Calculated properties

Calculations on monoclinic Sn2MgSe4 (C2/m) with r2SCAN+rVV10 yield an effective electron mass m*e (∥ [10−1]) of 0.15 m₀, an electron effective mass at 21° from c* of 0.29 m₀ and a me* along b of 0.44 m₀.